First-principles data

Formula; Space group; System; Functional; Formation energy [eV atom⁻¹]
hexagonal BaZrS3; P63/mmc; -; r2SCAN+U; -2.10
cubic Ti3WN4; Pm-3m; -; r²SCAN; -1.44
monoclinic Y2AlTeSeBr5; C2; -; r²SCAN; -1.77
Hg2GaTe3I; Pmn21; -; r2SCAN+rVV10; -0.28
cubic Sr3LaGe4O12; Im-3m; -; r2SCAN+rVV10; -2.57
orthorhombic Tl2Zn3S4; Ibam; -; r2SCAN+rVV10; -0.72
WSeS; P-6m2; -; r2SCAN+rVV10; -0.74
cubic Sc8CO7; Fm-3m; -; r²SCAN; -2.92
cubic MgAl2; Fd-3m; -; r²SCAN; -0.01
MgZn2NF3; P4/mmm; -; r²SCAN; -2.07
orthorhombic GaSbO4; Cmmm; -; r²SCAN; -1.79
Ti3BeB5; Imma; -; r²SCAN; -0.95
NdHf3S6; I41/amd; -; r2SCAN+rVV10; -1.85
triclinic Sn8Te3S12Cl8; P1; no spin; r2SCAN+rVV10; -0.65
Ca3YO4; R-3m; -; r²SCAN; -3.16
monoclinic Hg3WO4; C2/c; -; r2SCAN+U; -1.25